GaNb<sub>4</sub>C<sub>2</sub>N (P-6m2, No. 187) | r2SCAN | E<sub>f</sub>: -0.77 eV atom⁻¹
Au<sub>3</sub>Mg<sub>2</sub> (Fdd2, No. 43) | r2SCAN | average imaginary part of the interband relative permittivity (800–2500 nm): 47
MnTi(BO3)2 (R-3) | r2SCAN+U | bulk elastic modulus: 155 GPa
IrRhB (P2<sub>1</sub>/m, No. 11) | r2SCAN | reflectivity (450 nm): 52 % | reflectivity (550 nm): 61 % | reflectivity (633 nm): 63 % | reflectivity (650 nm): 64 %